DFT results

OH adsorbate on the silicon-terminated (111) face of NiSi2 already covered by 15.6 additional silicon atoms per square nanometer, cell cross-section 1.15 nm^2 / rev-vdW-DF2 (remark: the surface itself rearranges; the layer rearranges into a lower form than its reference) / shortest O–Si bond length between adsorbate and surface 1.67 Å / length of the O–H bond in the adsorbed state 0.97 Å